Mg2ZnCdTe4 (I-4) was studied in PBEsol+D3(BJ) (remark: doubtful: it includes the strain energy of another functional's geometry), where its ΔHf equals -0.5 eV per atom.

Within HSE, tetragonal In2ZnLa (P4/mmm) (remark: doubtful: it includes the strain energy of another functional's geometry) is found to have a ΔHf of -0.5 eV per atom.

tetragonal NiPd2Sc3 (P4/mmm) was studied in r²SCAN+rVV10, where its ΔHf equals -0.8 eV per atom.

triclinic AsSe3S2F (P1) was studied in rVV10, where its ΔHf equals -0.4 eV per atom.

tetragonal HgMgSi2P4 (I-4) was studied in WC, where its ΔHf equals -0.3 eV per atom.

Within SevenNet-0 (machine-learned potential), trigonal In2Ir2YMg (P-3m1) (remark: doubtful: it relaxed to a cell whose proportions differ from the given one's by over 8%) is found to have a ΔHf of -0.4 eV per atom.

Within PET-OMat-S (machine-learned potential), tetragonal SnMnBa (P4/nmm) is found to have a ΔHf of -0.2 eV per atom.

Within N12, Hg2SnGeP4 (I-4) is found to have a ΔHf of 0.0 eV per atom.

Cs2GeCl6 (Fm-3m) was studied in r²SCAN+D3(BJ)-ATM, where its ΔHf equals -1.7 eV per atom. When it is measured, the formation enthalpy is -1451 kJ/mol, or -1.671 eV/atom (single crystal, 298 K).

triclinic Hf2Te2SeS7 (P1) was studied in HSE06+D3(BJ), where its ΔHf equals -0.9 eV per atom.

orthorhombic Fe4Cs2Se3S (Amm2) was studied in r²SCAN, where its ΔHf equals -0.4 eV per atom.

Within GGA-PBEsol, rhombohedral AlCuBa2 (R3m) is found to have a ΔHf of -0.1 eV per atom.

Within GGA-PBEsol, rhombohedral MoTi3CN3 (R3m) is found to have a ΔHf of -1.4 eV per atom.

Within LDA, tetragonal WCr3Sb8 (P422) (remark: doubtful: it includes the strain energy of another functional's geometry) is found to have a ΔHf of 0.3 eV per atom.

orthorhombic AlZnLa (Imm2) was studied in PET-MAD-S 1.6 (machine-learned potential), where its ΔHf equals -0.5 eV per atom.

rhombohedral Mo2NbTiO6 (R3) was studied in r²SCAN, where its ΔHf equals -2.3 eV per atom.